hexagonal ruthenium (P63/mmc, #194), Mg_Ru + O_i defect complex, 96-site supercell, 3.91 Å apart, sharing 1 host neighbour, O beside 4 Ru by r²SCAN (remark: not checked against measurements; may not be converged with the k-mesh) -> Eb (positive if bound) 0.042 eV
Mo (Im-3m), C-F pair (interstitial C and F off-centre on a vacant Mo site), 108-site supercell, 2.62 Å apart, sharing no host neighbours, C beside 5 Mo, F beside 4 Mo by PBEsol on rescaled r2SCAN geometries (remark: not checked against measurements; may include binding to the vacancy beside F; the interaction reaches far, so further shells and periodic images may matter) -> Eb (positive if bound) 0.244 eV
cubic copper (Fm-3m, #225), Ni_Cu + N_i defect complex, 108-site supercell, 3.14 Å apart, sharing 3 host neighbours, N beside 6 Cu by RPBE on rescaled r2SCAN geometries (remark: not checked against measurements) -> Eb (positive if bound) -0.059 eV
tetragonal copper dialuminide (I4/mcm, #140), Mn_Cu + C_i defect complex, θ phase structure, 96-site supercell, 3.99 Å apart, sharing 1 host neighbour, C beside 4 Al by r²SCAN (remark: not checked against measurements; the functionals find different magnetic states; may not be converged with the k-mesh) -> Eb (positive if bound) -0.010 eV
cubic nickel monoaluminide (Pm-3m, #221), F_Ni–O_Ni defect pair, with both F and O off-center,, CsCl type structure, 108-site supercell, 2.57 Å apart, on lattice sites 2.86 Å apart, sharing no host neighbours, F beside 4 Al, O beside 4 Al and 1 Ni by RPBE on rescaled r2SCAN geometries (remark: not checked against measurements; may include binding to the vacancies beside the guests; the interaction reaches far, so further shells and periodic images may matter) -> Eb (positive if bound) 0.989 eV
cubic ruthenium aluminide (Pm-3m, #221), C-H interstitial pair, CsCl type structure, 108-site supercell, 3.38 Å apart, sharing 1 host neighbour, C beside 2 Al and 4 Ru, H beside 2 Ru and 2 Al by PBEsol on rescaled r2SCAN geometries (remark: not checked against measurements) -> Eb (positive if bound) -0.024 eV
cubic aluminum (Fm-3m, #225), Ti_Al + O_i defect complex, 108-site supercell by PBEsol on rescaled r2SCAN geometries (remark: not checked against measurements; the interaction reaches far, so further shells and periodic images may matter) -> binding energy Eb in the most energetically favorable arrangement identified (positive values indicate attraction) 0.093 eV
free-standing monolayer h-BN with a four-atom hole (one N and its three neighbours) whose 6 rim atoms each carry one H, plus one adsorbed Zr atom by HSE06+rVV10 on r2SCAN+rVV10 geometries (remark: the same calculation in r2SCAN+rVV10 missed its lab check) -> adsorption energy at the most stable site, relative to the isolated atom (positive = bound) 1.17 eV, penetration transition-state energy vs. free atom -0.05 eV, lowest-energy-site energy with respect to an adatom on the pristine monolayer -0.06 eV, energy difference between the penetration transition state and an adatom on the pristine sheet, positive if the transition state is higher 1.06 eV
one Al atom on defect-free freestanding single-layer 1T-PtSe2 by rev-vdW-DF2 on r2SCAN+rVV10 geometries (remark: the same calculation in r2SCAN+rVV10 missed its lab check; may not be converged; at its deepest site the atom has taken the place of one Pt, which it pushed off) -> adsorption energy at the most stable site, relative to the isolated atom (positive = bound) 3.81 eV
one sulfur atom on suspended defect-free graphene by rev-vdW-DF2 on r2SCAN+rVV10 geometries (remark: barely checked against measurements) -> adsorption energy at the most favorable site (isolated-atom reference, positive if exothermic) 0.84 eV